First-principles data

amorphous HfO2 with 6.7 OH per nm², reaction O-H* + Ta(NMe2)5 → O-Ta(NMe2)4* + HNMe2 (first ligand exchange), 1.19 nm² cell | r2SCAN+rVV10 (remark: one patch of a glass that a learned potential made) | Bader net atomic charge on the reacting Ta atom, transition state: 2.74 e | Bader net atomic charge on the reacting N atom, transition state: -1.19 e
unimolecular decomposition of SnCl2(NH2)2(g) to SnCl(NH2)2(g) and Cl(g) | CCSD(T)//ωB97X-D3(BJ) (remark: not checked against measurements) | bond strength (BDE, 0 K): 3.82 eV
Re3N (space group P-6m2) | DFT (r2SCAN) (remark: not checked against measurements) | a-axis Drude plasma energy squared: 32.6 eV² | square of the intraband plasma energy along the c axis: 52.2 eV²
adsorbed tantalum cluster of 5 atoms on the clean Ti-terminated TiN(111) surface, lowest-energy isomer identified, without surface reaction | RPBE (remark: the same calculation in r2SCAN+rVV10 missed its lab check; the slab's magnetism may be an artefact) | energy per atom relative to the bulk metal: 0.93 eV | cluster binding energy per atom with respect to atoms in vacuum (> 0 if bound): 6.54 eV | energy to split into supported clusters of 3 and 2 atoms: 1.18 eV
bare W(110) slab, bis(cyclopentadienyl)dimethylhafnium adsorbed on a full inhibitor layer of pyridine (bound by pyridine → C5H4N* + ½ H2; 4.7 per nm²), cell footprint 1.48 nm² | rev-vdW-DF2//r2SCAN+rVV10 (remark: not checked against measurements) | molecular E_ads, negative for exothermic adsorption: -0.58 eV
bare monoclinic ZrO2(-111), C atom (bonded to 2 H, N and C; one of 3 alike) of intact adsorbed Hf(NEtMe)4, coverage 0.75 per nm² | HSE06 ΔSCF on r2SCAN+rVV10 geometries (remark: not checked against measurements) | C 1s core-level shift with respect to C bound to 2 H, N and C in gaseous TEMAH: -0.50 eV
CH3NH2 adsorbed on the Si-terminated HfSi(210) surface (b < c < a) | detailed balance with unit sticking on rev-vdW-DF2 (remark: this method missed its lab check on binding energies) | log10(k_des/s⁻¹) at 200 °C: 1.5 | log10(k_des/s⁻¹) at 300 °C: 4.0 | log10(k_des/s⁻¹) at 400 °C: 5.8
fluorinated α-Al2O3(0001) with 15.3 F/nm², ligand transfer F* + Hacac → acac* + HF, which hands acac to a top Al atom (originally bonded to 3 O and 3 F), simulation cell with a 1.37 nm² cross-section parallel to the surface | r2SCAN+rVV10 (remark: the saddle may be that of another motion) | ZPE correction to E_a (from the adsorbed state): -0.05 eV | zero-point vibrational energy correction to the TS energy, with separated reactants as the zero of energy: -0.05 eV
quartz (silicon(IV) oxide) (space group P3221, No. 154), pair made of a hafnium dopant on a silicon site and hydrogen at an interstitial site, spin magnetic moments of 1 and 0 μB in charge states 0 and -1, respectively, metastable in charge state -1 | hybrid DFT (HSE06) (remark: one charge is never the lowest (negative U); one vibration describes it poorly; such values missed their lab check) | mean number of phonons emitted (Huang–Rhys factor) on relaxing in charge state 0 from the charge -1 geometry: 80 | energy of the effective phonon mode at charge 0, 1D configuration coordinate for the 0/-1 transition: 21 meV | mean number of phonons emitted (Huang–Rhys factor) on relaxing in charge state -1 from the charge 0 geometry: 76 | energy of the effective phonon mode at charge -1, 1D configuration coordinate for the 0/-1 transition: 24 meV | emission FWHM at 0 K for electron capture in charge state 0: 0.58 eV | emission FWHM at 0 K for hole capture in charge state -1: 0.59 eV
CH2C(O)CHCO* → CH2C(CH)O* + CO* on Ru(0001) | harmonic transition-state theory on rev-vdW-DF2 (remark: this method missed its lab check on barriers) | log10 k_f(200 °C) in s⁻¹: 4.6 | log10 k_f(300 °C) in s⁻¹: 6.2 | log10 k_f(400 °C) in s⁻¹: 7.4 | log10 of the reverse rate constant in s⁻¹ at 300 °C, per site at unit coverages: 3.4
F adatom on the bare α-MoO3(010) surface, areal density of adsorbates: 0.77 nm⁻² | RPBE-D3//r2SCAN+rVV10 (remark: not checked against measurements) | binding energy to the surface (negative if bound): -0.60 eV | adsorption energy using one-half the total energy of free F2 as the zero: 0.38 eV
(Mg, Nb)-codoped w-GaN with Mg on 8.33% and Nb on 4.17% of cation sites, zero external stress, random alloy modelled by one Ga42Mg4Nb2N48 SQS | DFT (r2SCAN) (remark: the same calculation in r2SCAN+rVV10 missed its lab check) | high-frequency relative permittivity ε_∞ perpendicular to c: 5.49 | electronic dielectric constant along [0001]: 5.68